{"compound": "YMg4Cu", "space_group": "Cmmm", "system": "r2SCAN structure, axes c < a < b", "method": "r2SCAN + Boltzmann transport with a constant relaxation time", "remark": "this method missed its lab check on Hall coefficients for a constant mean free path; a component's sign depends on the scattering that is assumed; so anisotropic that a polycrystal's value can lie far from the mean", "ordinary Hall coefficient for B ∥ a and ω_cτ ≪ 1 at 295 K (R_H < 0 for electrons) [×10⁻¹⁰ m³/C]": -0.428, "weak-field ordinary Hall coefficient at 295 K with the magnetic field along the b axis [×10⁻¹⁰ m³/C]": 0.259, "low-field ordinary Hall coeff. (295 K, B ∥ c, n-type negative) [×10⁻¹⁰ m³/C]": -1.13, "orientationally averaged weak-field ordinary Hall coefficient at 295 K [×10⁻¹⁰ m³/C]": -0.432}
{"compound": "clean (110) surface of RuAl", "system": "Cl atom (in ClSi; bonded to Si) of reacted Si2Cl6 (split into Cl3Si2 (on Ru) and 3 × Cl (on Al and Ru)), coverage 1.00 per nm²", "method": "r2SCAN ΔSCF on r2SCAN+rVV10 geometries", "remark": "not checked against measurements; other products may be lower", "Cl 2p3/2 core-electron binding energy shift (ΔCEBE) relative to Cl bound to Si in an isolated Si2Cl6 molecule once the adsorbate-free substrate's work function is added [eV]": -2.30, "Cl 2p3/2 binding-energy shift excluding final-state relaxation, relative to Cl bound to Si in gaseous Si2Cl6 and aligned to the vacuum level by adding the adsorbate-free work function [eV]": -0.09, "Cl 2p3/2 final-state shift (screening part only) vs. Si-bonded Cl in Si2Cl6(g), after adding the adsorbate-free surface work function [eV]": -2.21}
{"compound": "transition state of the gas-phase ligand exchange TaI5 + SiH3N(CH3)2 → Ta(N(CH3)2)I4 + SiH3I", "system": "singlet path", "method": "ωB97X-D3(BJ)", "length of the forming Si–I bond [angstrom]": 2.57, "forming-bond Si-I Mayer BO": 0.80}
{"compound": "SiHF-Si + F⁻ reaction in water (Si–Si cleavage, (100)-like edge of the H-capped Si10 cage)", "system": "3 further explicit waters, etchant at 1 mol/L, associative path", "method": "LC-ωPBE-D3(BJ)/SMD//B3LYP-D4", "remark": "this method missed its lab check; no saddle was found, so a constrained structure stands in for it", "free energy of the second transition state (Si–Si bond breaking) with respect to the isolated reactants at 25 °C [kJ mol⁻¹]": 72.6}